Computed values

Pd7Ga (Fm-3m, #225)
functional: r2SCAN meta-GGA
ωp: 4.33 eV
rms Fermi velocity ⟨v_F²⟩^(1/2): 2.73 ×10⁵ m/s
ρ0λ product: 8.49 ×10⁻¹⁶ Ω m²

BiNi2SnO6 (R3, #146)
functional: r²SCAN+U
pressure coefficient of the band gap dE_g/dP: -0.4 meV/GPa
calculated volume deformation potential of the band gap aV: 0.06 eV
calculated aV (lowest direct gap): -0.58 eV
normalized volume derivative of the magnetic moment, (V/M)(dM/dV): 0.12
bulk modulus B: 157 GPa

C15 YPt2
functional: r2SCAN meta-GGA
density of states at the Fermi energy including spin-orbit interaction: 0.37 per eV per atom
binding energy per atom relative to free atoms (SOC included): 5.95 eV/atom

La2Co2Si (C2/c, #15)
functional: r2SCAN meta-GGA
ΔHf: -0.28 eV/atom

rhombohedral GST-427
functional: r²SCAN+rVV10
electron effective mass m*: 0.21 mₑ

PuCl2F2 (Cmmm)
functional: r²SCAN+rVV10
chlorine electric field gradient (Vzz): -7.39 ×10²¹ V/m²
Cl quadrupolar asymmetry parameter ηQ: 0.47
magnitude of the Cl quadrupole coupling constant: 14.6 MHz
highest NQR transition frequency for Cl: 7.56 MHz
fluorine electric field gradient (Vzz): 3.86 ×10²¹ V/m²
F quadrupolar asymmetry parameter ηQ: 0.60

Ta6MnFe (I4/mmm, #139)
functional: r2SCAN meta-GGA
average volume per atom: 16.2 Å³ per atom

Sr2CuNpS5 (Cmc2_1, #36)
functional: r2SCAN meta-GGA
abs(m_spin) on Cu (SOC): 0.18 μB
abs(m_spin) on Np (SOC): 2.41 μB

Ni2GaAl4 (R-3m, #166)
functional: r2SCAN meta-GGA
nearest-neighbour Ni–Ga distance: 2.35 Å
nearest-neighbour Ni–Al distance: 2.39 Å

Pd8AgSn2 (Immm, #71)
functional: r2SCAN meta-GGA
interband ε2 at 3 eV: 9.3
interband ε2 at 5 eV: 4.8

La2GeWO8 (I-4, #82)
functional: r2SCAN meta-GGA
m*_DOS (electrons): 5.1 mₑ
effective density of states at the conduction band edge at 300 K: 2.9e+20 cm⁻³
energy separation between the two lowest conduction bands: 0.57 eV
hole mass: 5.3 mₑ
density of states effective mass of holes: 14 mₑ
effective density of states at the valence band edge at 300 K: 1.3e+21 cm⁻³

SrIrF6·2H2O (P2_1/c, #14)
functional: r2SCAN meta-GGA
net magnetic moment μ: 0.07 μ_B/atom

SrMo3(BO3)4 (P1, #1)
functional: r²SCAN+U
m*_DOS (electrons): 16 mₑ
effective density of states at the conduction band edge at 300 K: 1.6e+21 cm⁻³
splitting between the lowest CB and the next like-spin CB: 1.14 eV
hole mass: 13 mₑ
density of states effective mass of holes: 13 mₑ
effective density of states at the valence band edge at 300 K: 1.2e+21 cm⁻³

BiU3O4 (P4/mmm, #123)
functional: r²SCAN+U
L* (CIELAB colour): 56
CIE a*: 2
yellowness (b*): 0.00
CIELAB chroma C*: 2

barium trimolybdate (BaMo3O10) (P2_1/c, #14)
functional: r2SCAN meta-GGA
calculated minimum direct band gap: 2.79 eV

Li2UPu3S6 (C2/m, #12)
functional: r2SCAN meta-GGA
density of states at the Fermi energy including spin-orbit interaction: 0.40 per eV per atom